Calculations on InGa2NAs2 (Cm) with GGA-PBEsol (remark: without LO-TO splitting) yield an ω_max(Γ) of 550 cm^-1.